1. ilmenite-type zinc metagermanate (No. 148), erbium substitutional on zinc, at the allowed chemical potentials that minimize its formation energy: r2SCAN with HSE06 band edges formation energy with Fermi level at valence band top (charge +1) -2.17 eV, formation energy with Fermi level at valence band top (charge 0) 2.23 eV
2. PdSr2 (No. 62), (101) facet, Sr-terminated, with Sr beneath and, on the other side, Pd-terminated, with Sr beneath: r2SCAN meta-GGA mean surface energy 0.46 J/m², mean tensile surface stress averaged over directions 1.1 N/m
3. β-silicon nitride (No. 176), pair made of a silicon-on-nitrogen antisite defect and a silicon-on-nitrogen antisite defect: HSE06 hybrid DFT metastable transition level above valence band (-1/-2) 4.55 eV, metastable transition level below conduction band (-1/-2) 1.23 eV
4. hexagonal germania, oxygen–germanium divacancy: HSE06 hybrid DFT (remark: v_Ge–v_O can rearrange into a lower defect) net spin moment (charge +1) 1 μB, net spin moment (charge -2) 0 μB
5. La3Au3Bi4 (I-43d), (100) surface, ending in LaAu over 2 Bi: r2SCAN+rVV10 work function 3.65 eV
6. ScY7O12 (No. 15), yttrium vacancy (Va_Y) diffusion, ion charge: 3, path: the easiest: r2SCAN on a learned potential's paths migration barrier by its own sites alone 2.50 eV
7. ScB9N (No. 166), dilute Co solute: r2SCAN meta-GGA (remark: it replaces Sc; with a chemical potential of -3.3 eV for the replaced atom) heat of solution from its element 0.31 eV
8. AgSnO(AsO4) (C2/c), F on O's site, site 4e at 0 0.08 0.25: r2SCAN with HSE06 band edges transition level above valence band (+1/0) 2.25 eV, transition level below conduction band (+1/0) 0.04 eV
9. low quartz (silica), pair made of interstitial copper and a carbon substitutional on oxygen: HSE06 hybrid DFT transition level above valence band (+2/+1) 0.95 eV, transition level below conduction band (+2/+1) 6.83 eV, transition level above valence band (+1/0) 3.13 eV, transition level below conduction band (+1/0) 4.66 eV, transition level above valence band (0/-1) 5.26 eV, transition level below conduction band (0/-1) 2.52 eV
10. V4SrO10 (No. 2): r2SCAN+U volume 12.8 Å³/atom
11. octalithium plumbate (No. 148), magnesium substitutional on lithium, on the 6c site with fractional coordinates (0, 0, 0.35): r2SCAN with HSE06 band edges (remark: further charges may be stable) unpaired electrons (charge +1) 0.00, unpaired electrons (charge 0) 1
12. Bi2Te2O7 (No. 12), (010) facet, Bi-terminated, with 2 O beneath: r2SCAN meta-GGA outer atoms move out from slab middle (Bi) -0.19 Å